r2SCAN meta-GGA predicts that the Ni₁₇Ca₅Ge₈ (010) surface (#38) (nonmagnetic calculation) has a surface energy of 1.40 J/m2.
a learned potential, on slabs that it relaxed and DFT didn't gives Y₃Ba₂S₆ (#12) a mean surface energy of the equilibrium shape, from slabs that a learned potential relaxed and DFT didn't of 0.64 J/m², a share of the equilibrium shape on its main form of face, from slabs that a learned potential relaxed and DFT didn't of 60 %, a flatness of the equilibrium shape, from slabs that a learned potential relaxed and DFT didn't of 1.038, an elongation of the equilibrium shape, from slabs that a learned potential relaxed and DFT didn't of 1 and a sphericity of the equilibrium shape, from slabs that a learned potential relaxed and DFT didn't of 0.84.
r2SCAN meta-GGA gives MgBi₂O₄ (#12) a binding energy of a hydrogen-like acceptor of 81.5 meV, an orbital radius of a hydrogen-like acceptor of 3.9 Å, a binding energy of a hydrogen-like donor of 16.9 meV, an orbital radius of a hydrogen-like donor of 17.7 Å and a static permittivity that screens a point charge of 23.4.
r2SCAN+rVV10, against HSE06's band edges predicts that Pb on As's site in realgar (As4S4) (P21/c) has a defect's donor level, below the conduction-band bottom of 1.45 eV, a defect's acceptor level, above the valence-band top of 1.11 eV and a defect's deepest level, from the nearer band edge of 1.11 eV.
HSE06 hybrid DFT predicts that V₂Cu₃O₈ (#2) has an energy of formation of -1.65 eV/atom.
HSE06+D3 gives CdBi₄Te₇ (#164) a calculated band gap of 0.58 eV.
r2SCAN meta-GGA gives α-quartz BeF₂ (#152) an elongation of the equilibrium shape of 1, a flatness of the equilibrium shape of 1, a share of the equilibrium shape on its main form of face of 27 %, a mean surface energy of the equilibrium shape of 0.84 J/m², a formation energy of a 5 nm particle of -3.432 eV per atom and a sphericity of the equilibrium shape of 0.96.
DFT (PBEsol) predicts that a dilute Sb solute in Hf4N3 (R3m) has a heat of solution of Sb on Hf's site of 1.09 eV, a heat of solution of Sb on Hf's site at saturation of 2.08 eV and a change of volume by one atom of Sb on Hf's site of 6.1 Å³.
r2SCAN meta-GGA gives AlNiY (#189) a root-mean-square Fermi velocity of 3.79 10⁵ m/s, a plasma frequency along a of 3.30 eV, a plasma frequency along b of 3.30 eV and a plasma frequency along c of 5.16 eV.
r2SCAN meta-GGA predicts that HfGeS (#129) has a net moment of 0.00 μB/atom.
the study of doping limits (r2SCAN, against HSE06's band edges) gives Ga₂Li₂GeS₆ (#43) a n-type doping limit below the conduction-band bottom of 1.51 eV and a p-type doping limit above the valence-band top of 1.24 eV.
a fit to the RPA's screening (on r2SCAN's bands) predicts that Ag₂SiS₃ (#36) has an inverse range of the screening of 1.28 Å⁻¹.